Simulation summary

According to r2SCAN (VASP, relaxed), substitutional Ga on Si site 1 (2 Ge and 2 Si neighbors) in layer 3 of the a-Ti0.50(Si,Ge)0.50/Si0.5Ge0.5 interface (sample 3) has a segregation energy with respect to a bulk site of -0.374 eV, an electron Schottky barrier shift ΔφBn of 0.260 eV and a volume increase due to the dopant of -4.83 Å3.

At the r2SCAN (VASP, unrelaxed) level, Ga substituting for Si in plane 4 (site 1, 4 Si neighbors) at the a-Ti0.50Si0.50/Si interface, sample 14 shows a segregation energy with respect to a bulk site of -0.632 eV and an electron Schottky barrier shift ΔφBn of 0.574 eV.

According to PET-MAD (a learned potential, unrelaxed), substitutional P on Ge site 4, coordinated by 2 Ti, 1 Ge and 2 Si, in atomic layer 1 of the Si0.5Ge0.5/amorphous Ti0.33(Si,Ge)0.67 interface (sample 4) has a segregation energy with respect to a bulk site of -0.497 eV.

At the r2SCAN (our DFT code, on VASP's structure) level, Al for Si in plane 4 (site 4, with 4 Si as neighbours) at a contact of amorphous Ti0.50Si0.50 on Si, sample 9 shows a segregation energy with respect to a bulk site of -0.953 eV and an electron Schottky barrier shift ΔφBn of 0.576 eV.

According to r2SCAN (VASP, relaxed, spin orbit: False), the In-for-Si substitution in layer 3 of a-Ti0.50Si0.50/Si interface sample 5 (site 4, NN: 1 Ti + 4 Si) has a segregation energy with respect to a bulk site of -1.41 eV, an electron Schottky barrier shift ΔφBn of 0.194 eV and a volume increase due to the dopant of 9.64 Å3.

At the r2SCAN (VASP, relaxed) level, Sn for Si in the film (site 10, with 4 Ti and 3 Si as neighbours) at a contact of amorphous Ti0.50Si0.50 on Si, wide sample 10 shows a segregation energy with respect to a bulk site of -0.575 eV, an electron Schottky barrier shift ΔφBn of -0.0178 eV and a volume increase due to the dopant of 8.44 Å3.

According to r2SCAN (VASP, relaxed), As substituting for Si in plane 2 (site 4, 4 Si neighbors) at the a-Mo0.33Si0.67/Si interface, sample 2 has a segregation energy with respect to a bulk site of -0.82 eV, an electron Schottky barrier shift ΔφBn of -0.133 eV and a volume increase due to the dopant of 5.36 Å3.

According to r2SCAN (our DFT code, unrelaxed), S for Si in plane 5 (site 4, with 4 Si as neighbours) at a contact of amorphous Ti0.50Si0.50 on Si, sample 1 has a segregation energy with respect to a bulk site of -0.112 eV and an electron Schottky barrier shift ΔφBn of -0.294 eV.

At the PET-MAD (a learned potential, unrelaxed) level, Al for Ge in plane 2 (site 4, with 2 Ti, 1 Ge and 3 Si as neighbours) at a contact of amorphous Ti0.62(Si,Ge)0.38 on Si0.5Ge0.5, sample 4 shows a segregation energy with respect to a bulk site of -0.606 eV.

At the r2SCAN (VASP, relaxed, k points: 4, spin orbit: False) level, As substituting for Si in plane 4 (site 1, 4 Si neighbors) at the a-Pt0.50Si0.50/Si interface, sample 3 shows a segregation energy with respect to a bulk site of -0.689 eV, an electron Schottky barrier shift ΔφBn of -0.937 eV and a volume increase due to the dopant of 1.83 Å3.

At the r2SCAN (VASP, relaxed) level, the S-for-Ge substitution in layer 2 of a-Ti0.50Ge0.50/Ge interface sample 1 (site 4, NN: 1 Ti + 4 Ge) shows a segregation energy with respect to a bulk site of -1.50 eV, an electron Schottky barrier shift ΔφBn of -0.285 eV and a volume increase due to the dopant of 0.0693 Å3.

According to r2SCAN (VASP, relaxed), the a-Ti0.50Si0.50/Si interface (sample 8) with B in a cavity of the amorphous film (site 1, no adjacent atoms) has a segregation energy with respect to a bulk site of -0.736 eV, an electron Schottky barrier shift ΔφBn of 0.173 eV and a volume increase due to the dopant of -0.298 Å3.

According to PET-MAD (a learned potential, unrelaxed), an atom of indium inserted among 3 Ti, 5 Ge and 4 Si neighbours in a void of the amorphous Ti0.33(Si,Ge)0.67 contact film on Si0.5Ge0.5 (sample no. 2, site no. 1) has a segregation energy with respect to a bulk site of 0.275 eV.

According to PET-MAD (a learned potential, unrelaxed), the sulfur dopant replacing germanium at site 4 of atomic plane 1 (coordinated by 2 Ge and 2 Si) at the interface between Si0.5Ge0.5 and amorphous Ti0.50(Si,Ge)0.50, sample 12 has a segregation energy with respect to a bulk site of -0.868 eV.

At the HSE06 + SOC level, B_Si on the film side of the a-Ti0.50(Si,Ge)0.50/Si0.5Ge0.5 contact (wide sample 9, site 4, neighbors: 3 Ti + 1 Ge + 2 Si) shows a segregation energy with respect to a bulk site of -0.441 eV and an electron Schottky barrier shift ΔφBn of 0.0476 eV.

According to PET-MAD (a learned potential, unrelaxed), As for Ge in plane 1 (site 1, with 1 Ti, 1 Ge and 3 Si as neighbours) at a contact of amorphous Ti0.62(Si,Ge)0.38 on Si0.5Ge0.5, sample 1 has a segregation energy with respect to a bulk site of -0.307 eV.

At the HSE06 + SOC level, the Sb-doped a-Ti0.62Si0.38/Si contact (sample 2, dopant on Si site 11 in the film, coordination 6 Ti + 2 Si) shows a segregation energy with respect to a bulk site of -0.28 eV and an electron Schottky barrier shift ΔφBn of -0.00574 eV.

According to HSE06 + SOC, Ga substituting for Si in plane 3 (site 4, 4 Si neighbors) at the a-Co0.50Si0.50/Si interface, sample 3 has a segregation energy with respect to a bulk site of -0.551 eV and an electron Schottky barrier shift ΔφBn of 0.600 eV.

At the PET-MAD (a learned potential, unrelaxed) level, Sb for Si in plane 2 (site 1, with 4 Si as neighbours) at a contact of amorphous Ni0.50Si0.50 on Si, sample 3 shows a segregation energy with respect to a bulk site of -0.128 eV.

At the PET-MAD (a learned potential, unrelaxed) level, the phosphorus dopant replacing silicon at site 4 of plane 2, next to 1 Ni, 2 Ge and 2 Si atoms, at the interface between Si0.5Ge0.5 and amorphous Ni0.50(Si,Ge)0.50 (sample 4) shows a segregation energy with respect to a bulk site of -0.517 eV.

At the PET-MAD (a learned potential, unrelaxed) level, the Se-doped a-Ti0.50(Si,Ge)0.50/Si0.5Ge0.5 contact stack (wide sample 3, dopant occupying Ge site 17 in the film, next to 5 Ti, 1 Ge and 3 Si) shows a segregation energy with respect to a bulk site of -1.83 eV.

According to PET-MAD (a learned potential, unrelaxed), P for Si in the film (site 13, with 6 Ti and 1 Si as neighbours) at a contact of amorphous Ti0.50Si0.50 on Si, sample 8 has a segregation energy with respect to a bulk site of -0.808 eV.

According to r2SCAN (VASP, relaxed), substitutional Ga on Si site 2 (2 Ge and 2 Si neighbors) in layer 4 of the a-Ni0.50(Si,Ge)0.50/Si0.5Ge0.5 interface (sample 1) has a segregation energy with respect to a bulk site of -0.243 eV, an electron Schottky barrier shift ΔφBn of 0.623 eV and a volume increase due to the dopant of 0.609 Å3.

At the PET-MAD (a learned potential, unrelaxed) level, the In-doped a-Ti0.50Ge0.50/Ge contact (sample 1, dopant on Ge site 9 in the film, coordination 5 Ti + 2 Ge) shows a segregation energy with respect to a bulk site of 0.226 eV.

At the HSE06 + SOC level, the P-doped a-Ni0.50Si0.50/Si contact (sample 3, dopant on Si site 10 in the film, coordination 7 Ni + 2 Si) shows a segregation energy with respect to a bulk site of -0.184 eV and an electron Schottky barrier shift ΔφBn of -0.0592 eV.

At the r2SCAN (VASP, relaxed) level, Sb_Si at the a-Ti0.50(Si,Ge)0.50/Si0.5Ge0.5 interface (wide sample 2, layer 5, site 1, nearest neighbors: 1 Ge, 3 Si) shows a segregation energy with respect to a bulk site of -0.583 eV, an electron Schottky barrier shift ΔφBn of -0.440 eV and a volume increase due to the dopant of 8.45 Å3.

According to PET-MAD (a learned potential, unrelaxed), the Se-doped a-Ti0.50Si0.50/Si contact (sample 18, dopant on Si site 10 in the film, coordination 4 Ti + 2 Si) has a segregation energy with respect to a bulk site of -2.18 eV.

At the r2SCAN (VASP, relaxed) level, Se substituting for Si in plane 1 (site 1, 4 Si neighbors) at the a-Pt0.50Si0.50/Si interface, sample 1 shows a segregation energy with respect to a bulk site of -1.37 eV, an electron Schottky barrier shift ΔφBn of -0.472 eV and a volume increase due to the dopant of 4.51 Å3.

According to HSE06 + SOC, the As-for-Si substitution in layer 2 of a-Ti0.50Si0.50/Si interface sample 17 (site 4, NN: 3 Ti + 3 Si) has a segregation energy with respect to a bulk site of -0.753 eV and an electron Schottky barrier shift ΔφBn of -0.168 eV.

At the PET-MAD (a learned potential, unrelaxed) level, the In-for-Si substitution in layer 2 of a-Hf0.50Si0.50/Si interface sample 3 (site 1, NN: 1 Hf + 4 Si) shows a segregation energy with respect to a bulk site of -0.652 eV.

According to PET-MAD (a learned potential, unrelaxed), the Sb-for-Si substitution in layer 2 of a-Hf0.50Si0.50/Si interface sample 3 (site 4, NN: 2 Hf + 4 Si) has a segregation energy with respect to a bulk site of 0.301 eV.